{"formula": "clean (0001) face of Al2O3 in the alpha phase", "case": "surface O atom (bonded to 2 Al, and to Ge of the adsorbate; 0.1 Å above the adsorbate-free surface's top heavy atom) beside reacted GeCl4 (split into Cl3Ge (on Al and O) and Cl (on Al)), coverage 0.73 × 10¹⁴ cm⁻²", "xc": "r²SCAN+rVV10", "remark": "other products may be lower", "smallest bond length d(O–Al) [Å]": 1.88, "largest bond length d(O–Al) [Å]": 1.94, "distance from surface O to the bonded Ge atom of the adsorbate [Å]": 1.76}